Simulation summary

When Cs₂I₄InNa [P2/m] (+3% biaxial strain in the (001) plane) is calculated with LDA, the volume is 43.8 Å³ per atom.

We ran PBEsol on AlInN₆Sc₄ [P3m1] and found that its hole mass (harmonic mean over directions) is 0.500 m_e, its shear modulus (Hill average) is 144.3 GPa, its Young's modulus (Hill average) is 353.1 GPa, its elastic constant C11 is 418.6 GPa and its elastic constant C12 is 120.6 GPa.